Simulation summary

matlockite-type BaFCl [P4/nmm]; PBEsol; a: 4.358 Å; cell parameter along the c axis: 7.188 Å; D_calc: 4.664 g cm⁻³; mean nearest-neighbor separation: 2.815 Å [experiment: a = 4.38, c = 7.23 Å (E01 type, X-ray diffraction), density = 4.51 g/cm³ (tetragonal, 291 K)]
Au2PbPSb [Amm2], (001) in-plane biaxial strain of +1.5%; PBE; a: 12.27 Å; cell length b: 3.670 Å; cell parameter along the c axis: 12.06 Å; D_calc: 9.219 g cm⁻³; mean nearest-neighbor separation: 2.535 Å; smallest first-neighbour distance of antimony: 2.547 Å
Ru3Rh2 [C2/m]; PBE; a: 16.61 Å; cell length b: 2.720 Å; cell parameter along the c axis: 6.391 Å; D_calc: 12.19 g cm⁻³; mean nearest-neighbor separation: 2.645 Å; β (conventional cell): 106.2 °
MnFePtNi [Pmmm]; PBE; a: 3.666 Å; cell length b: 3.776 Å; cell parameter along the c axis: 3.796 Å; D_calc: 11.52 g cm⁻³; mean nearest-neighbor separation: 2.631 Å; smallest first-neighbour distance of platinum: 2.631 Å
Ba2SmV2O7 [I4/mmm]; PBE+U; a: 4.012 Å; cell parameter along the c axis: 20.72 Å
diamond (carbon); PBE; a: 3.573 Å; D_calc: 3.497 g cm⁻³; mean nearest-neighbor separation: 1.547 Å; smallest first-neighbour distance of carbon: 1.547 Å; d_max from C to its first coordination shell: 1.547 Å [experiment: a = 3.57 Å (diamond, experimental reference value), density = 3.52 g/cm³ (diamond, CVD)]
TiSn2S3Se3 [P3m1]; r2SCAN+D3(BJ); a: 3.655 Å; cell parameter along the c axis: 18.05 Å; D_calc: 4.915 g cm⁻³; mean nearest-neighbor separation: 2.581 Å; smallest first-neighbour distance of titanium: 2.573 Å; d_max from Ti to its first coordination shell: 2.575 Å
CaSmCo3As2 [Pmma]; PBE; a: 9.174 Å; cell length b: 3.939 Å; cell parameter along the c axis: 6.774 Å
AsTaTe4 [Cmmm], at p = 0.5 GPa; PBE; a: 9.637 Å; cell length b: 9.765 Å; cell parameter along the c axis: 3.969 Å; D_calc: 6.815 g cm⁻³; mean nearest-neighbor separation: 2.787 Å
NbSSe, 2D form; PBE; a: 3.414 Å; mean nearest-neighbor separation: 2.526 Å; vertical distance between the top and bottom atoms: 3.232 Å; smallest first-neighbour distance of niobium: 2.477 Å; d_max from Nb to its first coordination shell: 2.623 Å
TiFeO3 [R3c], (0001) in-plane biaxial strain of -1%; PBE; a: 5.064 Å; cell parameter along the c axis: 13.96 Å; D_calc: 4.877 g cm⁻³; mean nearest-neighbor separation: 1.935 Å; smallest first-neighbour distance of titanium: 1.908 Å; d_max from Ti to its first coordination shell: 2.117 Å [experiment: unstrained TiFeO3 (LiNbO3-type, R3c): a = 5.124, c = 13.733 Å (natural grains in shocked meteorite, electron diffraction); unstrained TiFeO3 (wangdaodeite (LiNbO3 type), R3c): density = 4.9 g/cm³]
Li3FeP2O8 [P21/m]; PBE+U; a: 4.729 Å; cell length b: 5.919 Å; cell parameter along the c axis: 10.22 Å; β (conventional cell): 90.50 °
Ba2ZrTiO6 [Pmm2]; PBE; a: 4.139 Å; cell length b: 8.186 Å; cell parameter along the c axis: 4.215 Å; D_calc: 5.927 g cm⁻³; mean nearest-neighbor separation: 2.156 Å; smallest first-neighbour distance of titanium: 1.820 Å
Li2Br3 [R-3c], at p = 8 GPa; PBEsol; a: 6.313 Å; cell parameter along the c axis: 15.88 Å; D_calc: 4.611 g cm⁻³; mean nearest-neighbor separation: 2.438 Å; smallest first-neighbour distance of bromine: 2.438 Å; d_max from Br to its first coordination shell: 2.543 Å
WSeTe, 2D form; PBE; a: 3.361 Å; cell length b: 6.285 Å; mean nearest-neighbor separation: 2.635 Å; vertical distance between the top and bottom atoms: 3.774 Å; smallest first-neighbour distance of tellurium: 2.852 Å; d_max from Te to its first coordination shell: 2.855 Å
TlGeN2 [P63/mmc]; PBEsol; a: 3.583 Å; cell parameter along the c axis: 11.79 Å; D_calc: 7.731 g cm⁻³; mean nearest-neighbor separation: 1.908 Å; smallest first-neighbour distance of thallium: 2.392 Å; d_max from Tl to its first coordination shell: 2.392 Å
Ag4PdNiSn2 [Pm]; PBEsol; a: 4.857 Å; cell length b: 4.614 Å; cell parameter along the c axis: 5.948 Å; D_calc: 10.39 g cm⁻³; mean nearest-neighbor separation: 2.783 Å; β (conventional cell): 90.29 °
L12 PtCu3; PBE; a: 3.730 Å; D_calc: 12.35 g cm⁻³; mean nearest-neighbor separation: 2.637 Å; smallest first-neighbour distance of platinum: 2.637 Å; d_max from Pt to its first coordination shell: 2.637 Å [experiment: a = 3.717 Å (cubic)]
Ge2MoCrTe6, sheet; PBE; a: 6.975 Å; mean nearest-neighbor separation: 2.626 Å; vertical distance between the top and bottom atoms: 3.483 Å
Sc3InAl2N6 [P3m1], at p = 4 GPa; PBEsol; a: 3.073 Å; cell parameter along the c axis: 15.06 Å; D_calc: 5.226 g cm⁻³; mean nearest-neighbor separation: 2.154 Å; smallest first-neighbour distance of scandium: 2.176 Å; d_max from Sc to its first coordination shell: 2.201 Å
AlCu [P-6m2], +1% uniaxial strain along [1-100]; PBEsol; a: 2.776 Å; cell parameter along the c axis: 4.039 Å; D_calc: 5.621 g cm⁻³; mean nearest-neighbor separation: 2.572 Å; smallest first-neighbour distance of aluminum: 2.572 Å; d_max from Al to its first coordination shell: 2.776 Å [experiment: unstrained AlCu (η, C2/m): density = 5.31 g/cm³]
Sr2MnZn2F10 [C2/m]; PBE+U; a: 18.41 Å; cell length b: 6.054 Å; cell parameter along the c axis: 7.836 Å; β (conventional cell): 109.4 °
Ga2PAs [Pmn21], uniaxially strained by +2.4% along [010]; PBEsol; a: 3.924 Å; cell length b: 8.041 Å; cell parameter along the c axis: 5.473 Å; D_calc: 4.718 g cm⁻³; mean nearest-neighbor separation: 2.389 Å; smallest first-neighbour distance of gallium: 2.373 Å
W3SnSe5Te3 [Pm], uniaxially strained by -3% along [010]; PBE+D3(BJ); a: 6.290 Å; cell length b: 3.338 Å; cell parameter along the c axis: 12.99 Å; D_calc: 8.817 g cm⁻³; mean nearest-neighbor separation: 2.597 Å; smallest first-neighbour distance of tungsten: 2.525 Å
Li2SrTaNbO7 [I4mm]; PBEsol; a: 3.947 Å; cell parameter along the c axis: 18.08 Å; D_calc: 5.746 g cm⁻³; mean nearest-neighbor separation: 2.028 Å
Cd2MgS3 [P3m1]; PBEsol; a: 4.086 Å; cell parameter along the c axis: 9.976 Å; D_calc: 3.975 g cm⁻³; mean nearest-neighbor separation: 2.485 Å; smallest first-neighbour distance of cadmium: 2.517 Å; d_max from Cd to its first coordination shell: 2.528 Å
B2 MgAg [Pm-3m], (111) in-plane biaxial strain of -1.5%; PBEsol; a: 3.258 Å; D_calc: 6.350 g cm⁻³; mean nearest-neighbor separation: 2.807 Å; smallest first-neighbour distance of magnesium: 2.807 Å; d_max from Mg to its first coordination shell: 2.862 Å; (111) out-of-plane strain: 0.677 % [experiment: unstrained MgAg (beta', Pm-3m): density = 6.089 g/cm³ (single crystal, 150 K); unstrained MgAg (B2, Pm-3m): a = 3.32 Å]
Ta3NbO10 [Pmm2]; r2SCAN; a: 3.832 Å; cell length b: 7.340 Å; cell parameter along the c axis: 6.202 Å; D_calc: 7.575 g cm⁻³; mean nearest-neighbor separation: 1.930 Å
MoVS4 [P-6m2], (0001) in-plane biaxial strain of +1%; PBE+D3(BJ); a: 3.176 Å; cell parameter along the c axis: 11.78 Å; D_calc: 4.440 g cm⁻³; mean nearest-neighbor separation: 2.379 Å; smallest first-neighbour distance of molybdenum: 2.404 Å; d_max from Mo to its first coordination shell: 2.404 Å
Sn4GeSi7 [Cm]; r2SCAN; a: 18.05 Å; cell length b: 4.108 Å; cell parameter along the c axis: 8.291 Å; D_calc: 4.139 g cm⁻³; mean nearest-neighbor separation: 2.461 Å; β (conventional cell): 103.7 °
LaYAl2O6 [R32], uniaxially strained by +3.6% along [11-20]; r2SCAN; a: 5.327 Å; cell parameter along the c axis: 12.86 Å; D_calc: 5.824 g cm⁻³; mean nearest-neighbor separation: 1.989 Å; average Poisson strain: -0.708 %
BST50 (BaSrTi2O6) [Fm-3m], uniaxially strained by -1.5% along [111]; PBEsol; a: 7.864 Å; D_calc: 5.691 g cm⁻³; mean nearest-neighbor separation: 2.126 Å; smallest first-neighbour distance of strontium: 2.763 Å; d_max from Sr to its first coordination shell: 2.798 Å; average Poisson strain: 0.356 %